compound  symmetry  method  bandwidth of hyperbolic dispersion [eV]  average interband ε₂ between 800 and 2500 nm
Ta3Nb2Au  P4/mmm, no. 123  r²SCAN  0.00  56